Relaxed structures from a DFT study of Ti on Si's site next to a vacancy of C in SiC (P63mc); 4H polytype, on the C site with 4 Si at 1.88 to 1.90 Å and the Si site with 4 C at 1.88 to 1.89 Å

They can include metastable forms, forms that only their symmetry keeps from distorting, and reference structures, such as a clean host or a free molecule. Many lattices were held, and may come from another functional. Learned potentials proposed many of the starting structures, and made any amorphous part.

A supercell with the defect (79 C, 79 Si and 1 Ti atoms, charge -2), relaxed in r2SCAN:
159
Lattice="-6.1558 10.6622 0 7.6948 -2.6655 -10.0772 -12.3116 -5.3311 0" pbc="T T T"
Si 4.624 -2.645 -10.076
Si -6.164 -0.019 -10.076
Si -4.47 2.641 -10.059
Si -2.984 5.217 -10.057
C -6.158 -5.325 -8.189
C -3.073 -5.331 -8.192
C -7.705 -2.668 -8.186
C -4.621 -2.669 -8.187
C -1.539 -2.664 -8.191
C 1.536 -2.657 -8.187
C 4.614 -2.649 -8.184
C -9.24 0.001 -8.188
C -6.167 -0.009 -8.183
C -3.089 0.001 -8.191
C -0.016 0.013 -8.199
C 3.068 0.008 -8.191
C -10.773 2.673 -8.19
C -7.695 2.661 -8.192
C -1.586 2.695 -8.163
C 1.52 2.676 -8.198
C -6.148 5.33 -8.191
C -0.008 5.343 -8.191
C -4.648 2.653 -8.143
C -3.084 5.367 -8.141
Si -4.616 -6.215 -7.56
Si -6.161 -3.552 -7.554
Si -3.077 -3.553 -7.56
Si 0.002 -3.555 -7.563
Si -7.702 -0.89 -7.555
Si -4.619 -0.886 -7.557
Si -1.55 -0.878 -7.568
Si 1.522 -0.877 -7.567
Si 4.611 -0.88 -7.557
Si -9.236 1.779 -7.563
Si -3.086 1.797 -7.562
Si -0.051 1.807 -7.595
Si 3.057 1.785 -7.563
Si -7.684 4.438 -7.568
Si -4.606 4.437 -7.553
Si -1.562 4.443 -7.562
Si 1.522 4.45 -7.565
Si -0.008 7.112 -7.562
Si -6.16 1.771 -7.547
Si -3.084 7.118 -7.547
C -7.696 -6.212 -5.663
C -9.24 -3.551 -5.664
C -6.156 -3.555 -5.661
C -3.076 -3.556 -5.668
C -10.778 -0.884 -5.664
C -7.7 -0.893 -5.659
C -4.619 -0.893 -5.662
C -1.542 -0.883 -5.67
C 1.533 -0.881 -5.666
C -12.318 1.783 -5.666
C -9.238 1.776 -5.667
C -6.167 1.763 -5.65
C -3.088 1.772 -5.65
C -0.007 1.784 -5.674
C -10.77 4.444 -5.668
C -7.685 4.434 -5.68
C -4.616 4.442 -5.655
C -6.156 7.11 -5.666
C -1.54 4.457 -5.65
C -3.082 7.126 -5.648
Si -9.234 -5.328 -5.037
Si -6.148 -5.329 -5.027
Si -7.694 -2.67 -5.034
Si -4.613 -2.671 -5.028
Si -1.54 -2.659 -5.045
Si -9.237 0 -5.038
Si -6.156 -0.008 -5.029
Si -3.082 0.003 -5.036
Si -0.005 0.012 -5.046
Si -13.853 2.673 -5.033
Si -10.779 2.666 -5.043
Si -7.694 2.661 -5.039
Si -4.622 2.66 -5.038
Si -1.547 2.672 -5.049
Si 1.53 2.668 -5.045
Si -9.22 5.324 -5.046
Si -6.152 5.328 -5.043
Si -3.078 5.339 -5.038
Si -0.007 5.337 -5.036
Si -4.621 8.004 -5.035
C -10.769 -2.664 -3.152
C -4.606 -2.674 -3.154
C 0.003 0.007 -3.152
C -10.781 2.658 -3.165
C -7.69 2.653 -3.157
C -1.539 2.669 -3.151
C -12.301 5.323 -3.154
C -9.19 5.304 -3.182
C -6.149 5.331 -3.16
C -7.696 8.011 -3.167
C -9.226 -5.332 -3.147
C -7.686 -2.674 -3.148
C -12.31 0 -3.147
C -9.231 -0.004 -3.149
C -6.15 -0.015 -3.142
C -3.075 0.001 -3.148
C -13.851 2.662 -3.147
C -4.621 2.665 -3.147
C -3.08 5.333 -3.146
C -4.621 8 -3.147
Si -7.667 -4.455 -2.509
Si -10.763 -4.442 -2.518
Si -12.31 -1.778 -2.519
Si -9.221 -1.784 -2.517
Si -6.132 -1.8 -2.507
Si -3.078 -1.777 -2.504
Si -13.852 0.885 -2.513
Si -10.771 0.886 -2.512
Si -7.686 0.88 -2.513
Si -4.614 0.886 -2.516
Si -1.537 0.894 -2.517
Si -9.238 3.53 -2.525
Si -15.387 3.551 -2.516
Si -12.309 3.551 -2.503
Si -6.162 3.557 -2.522
Si -3.081 3.554 -2.52
Si -10.728 6.193 -2.456
Si -7.681 6.238 -2.527
Si -4.62 6.219 -2.515
Si -6.159 8.891 -2.515
C -9.271 3.45 -0.678
C -7.634 6.311 -0.681
C -10.742 -4.438 -0.624
C -12.305 -1.785 -0.624
C -9.208 -1.79 -0.623
C -6.106 -1.822 -0.617
C -13.86 0.864 -0.619
C -10.78 0.854 -0.62
C -7.675 0.869 -0.621
C -4.616 0.896 -0.622
C -1.523 0.908 -0.622
C -15.388 3.547 -0.623
C -12.343 3.493 -0.622
C -3.085 3.549 -0.623
C -6.171 3.564 -0.629
C -13.787 6.198 -0.619
C -4.618 6.219 -0.62
C -9.203 8.946 -0.621
C -6.139 8.918 -0.621
Ti -9.55 5.511 -0.255
Si -12.294 -5.314 -0.002
Si -13.848 -2.66 -0.001
Si -10.755 -2.666 -0.003
Si -7.652 -2.689 -0.005
Si -12.314 -0.013 0
Si -9.224 -0.008 -0.005
Si -6.133 -0.034 -0.001
Si -10.785 2.648 -0.014
Si -7.725 2.677 -0.016
Si -4.635 2.671 -0.005
Si -15.344 5.325 -0.003
Si -3.089 5.324 0
Si -6.198 5.353 -0.016
Si -7.693 8.022 -0.016
Si -4.621 8.001 -0.004
